formula & case & functional & remark & result \\
\hline
a-Al2O3 (7.2 OH/nm²) & O atom (bonded to C and Hf, and to Al of the surface) of intact adsorbed Hf(OiPr)4, θ = 0.45 nm⁻² & HSE06 ΔSCF on r2SCAN+rVV10 geometries & not checked against measurements; one small patch, and a learned potential made the glass; the surface is metastable, as it has a lower form & core-level O 1s binding-energy shift (relative to O bonded to C and Hf in gaseous Hf(OiPr)4) -0.10 eV \\
a-Al2O3 on a-InGaZnO4 & added Cl atom (bonded to 2 Al at 2.36 to 2.42 Å with an angle of 109°; 0.3 Å into the amorphous Al2O3 from the interface) at an O vacancy with added 2 Cl (charge 0; 0.4 Å into the amorphous InGaZnO4 from the interface) in a stack & HSE06 ΔSCF & atoms' shifts narrowly missed their lab check; one small model of the interface; includes a wider rearrangement of the stack & core-level Cl 2p3/2 binding energy (on a scale that puts the mean O 1s line of the amorphous Al2O3 at 531 eV, calibrated to one measured line of each element) 198.92 eV \\